Calculated properties

Calculations on Ge3SeS5 [R3] with rVV10 yield a softest optical mode frequency at q = 0 (negative if unstable) of 84.69 cm⁻¹.

With DFT-LDA, we obtain for Rb4ZnAs2 [R-3m] a directionally averaged hole effective mass (harmonic mean) of 1.470 m0.

Calculations on ordered InP0.25Sb0.75 [P3m1] with HSE06 hybrid DFT (remark: without LO-TO splitting) yield a highest optical phonon frequency at Γ of 303 cm⁻¹.

Calculations on ZrTi2AgN [P4/mmm] with HSE06 hybrid DFT yield a DOS near E_F (about ±0.2 eV) of 0.458 states/eV per atom, a Hill shear modulus of 97.76 GPa, a Young's modulus (Voigt–Reuss–Hill average) of 247.0 GPa, an elastic tensor component C11 of 322.7 GPa, an elastic tensor component C12 of 112.3 GPa and an elastic tensor component C13 of 83.36 GPa.

Calculations on Y4Ir2AgAuC2 [I4/mmm] with r2SCAN meta-GGA yield a calculated energy band gap of 0.00 eV.

Calculations on NaZnP [P4/nmm] with GGA-PBEsol yield a volume of 18.3 A^3/atom.

Calculations on GaSb3As4 [P-3m1] with HSE06 hybrid DFT yield a volume of 23.2 A^3/atom.

With HSE06 hybrid DFT, we obtain for CsRbK2CuAs2 [R3m] an E_form of -0.34 eV/atom.

With SCAN+rVV10, we obtain for KLaTe2 [R-3m] an E_form of -1.68 eV/atom.

Calculations on KAsF4 [C2] (+1.5% biaxial strain in the (001) plane, other dimensions held) with r2SCAN+D3(BJ)-ATM yield a static k value of 6.1.

Calculations on ordered HgS0.25Se0.5Te0.25 [R3m] with GGA-PBEsol yield an incompressibility of 50 GPa.

Calculations on LiYCl4 [C2/m] (+2% uniaxial strain along [010]) with DD-r2SCANH+SOC yield a calculated min. direct gap of 7.340 eV.